B20 RhSi [#198], neutral Si vacancy defect, 32-atom simulation cell, Si-rich chemical potentials
functional: DFT (PBEsol)
remark: doubtful: it includes the strain energy of another functional's geometry
energy of formation: 2.40 eV